Simulation summary

[DFT-PBE] CaC2-type LaC2: electronic density of states near the Fermi level (within about 0.2 eV) = 0.340 states/eV per atom, avg. Fermi velocity v_F = 7.332 10⁵ m/s
[SevenNet-0 (machine-learned potential)] SnGeSi2O8 in Imm2: Γ-point frequency of the computational cell's topmost phonon branch = 865.1 cm-1